Computed values

Compound; Symmetry; Case; Theory; Remark; Result; experimental value
Sn2GeTe4Se2; -; freestanding sheet; DFT-LDA; doubtful: it includes the strain energy of another functional's geometry; formation energy -0.01 eV atom⁻¹; -
Ni6CoMn; P4/mmm, #123; -; MEAM (force field); -; mean atomic volume 11.1 Å³ per atom; -
Rh3Si2; P-3m1, #164; neutral V_Rh (11-fold site), supercell size: 30 atoms, chemical potential limit: Si-rich; DFT (PBEsol); -; formation enthalpy 1.11 eV; -
chalcopyrite silver aluminum selenide; -; (110) slab, 6.4-Å-thick slab; r2SCAN meta-GGA; -; CBM depth below vacuum 4.16 eV; -
ZrHfO4; P2/c; -; PET-OMat-S+D3(BJ) (machine-learned potential); -; mean atomic volume 14.2 Å³ per atom; -
zinc-blende GaN; F-43m; (110) surface, 11.1 Å film; HSE06@PBE; -; valence band maximum below the vacuum level 6.63 eV; "GaN (P63mc): ionisation energy = 7.5 eV (p-type; sum of electron affinity and band gap)"
HfZrVSe6; P3m1; sheet, 2 layers; DFT-LDA; -; total magnetic moment per atom 0.20 μB per atom; -
TaHfTe4; P2/m, #10; freestanding sheet, thickness of 3 layers; rev-vdW-DF2; -; density of states N(E) averaged over approximately EF ± 0.2 eV 0.527 states/eV per atom; -
dhcp cobalt; -; (0001) slab, 4.0-Å-thick slab; r2SCAN meta-GGA; doubtful: it includes the strain energy of another functional's geometry; γ_surf 2.20 J m-2; Co (Fm-3m): mean surface energy = 2.282 J/m² (high temperature, near melting point)
Hf2CSi; Pmc2_1, #26; -; r²SCAN+D3(BJ); doubtful: it includes the strain energy of another functional's geometry; formation energy -0.46 eV atom⁻¹; -
HfNb2CN2; P-3m1; neutral Hf vacancy, 24-atom cell; DFT (PBEsol); -; "mean radial shift ⟨Δr⟩ of the defect's first neighbours (negative if inward) 0.076 angstrom; max. displacement of host atoms 0.099 angstrom"; -
aluminum thiophosphate; I-4, #82; -; DFT-LDA; -; computed electronic band gap 2.06 eV; -
NaFeF3; Cmcm; (110) surface, 12.1 Å film; r²SCAN+rVV10; doubtful: it includes the strain energy of another functional's geometry; γ_surf 0.72 J m-2; -
ordered In0.75Ga0.25N; Pm, #6; -; HSE06 hybrid DFT; -; computed electronic band gap 1.05 eV; -
half-Heusler ScPdSb; F-43m; neutral Sc vacancy, 24-atom cell, from the pure elements; PET-OMAD-S (machine-learned potential); -; formation enthalpy 3.60 eV; -
NaTl-type GaLi; -; neutral V_Ga, 32-atom supercell; r2SCAN meta-GGA; -; density of states N(E) averaged over approximately EF ± 0.4 eV 0.150 states/eV per atom; -
WMoPt2; Pmm2; Au substituting for Pt (site 1 of 2), 25% Au; DFT (PBEsol); -; density of states N(E) averaged over approximately EF ± 0.4 eV 0.661 states/eV per atom; -
CuLiCo2O8; Immm, #71; -; DFT (PBEsol); -; mean atomic volume 9.1 Å³ per atom; -
rock-salt lead selenide; Fm-3m, #225; -; r2SCAN meta-GGA; -; computed electronic band gap 0.54 eV; band gap = 0.28 eV (cubic)
vacancy-ordered double perovskite rubidium hexachlorotellurate; Fm-3m, #225; (111) slab, 6.1-Å-thick slab; HSE06@PBE; -; computed direct band gap 3.773 eV; -
boron phosphide; Fmm2, #42; freestanding sheet, thickness of 2 layers; r²SCAN+rVV10; -; CBM depth below vacuum 4.37 eV; -
Pt; Fm-3m; neutral N interstitial, 27-atom cell; DFT (PBE); -; density of states N(E) averaged over approximately EF ± 0.4 eV 1.231 states/eV per atom; -
AuNiPdSn; P3m1; -; DFT (PBEsol); -; "lattice parameter a 3.990 angstrom; c 5.155 angstrom; mass density 11.23 g cm⁻³; avg. NN distance rNN 2.510 angstrom; minimum distance between any two atoms 2.489 angstrom"; -
PtNiSi; P3m1; neutral Ni vacancy (13-fold site), 24-atom cell; r²SCAN+rVV10; -; density of states N(E) averaged over approximately EF ± 0.4 eV 0.344 states/eV per atom; -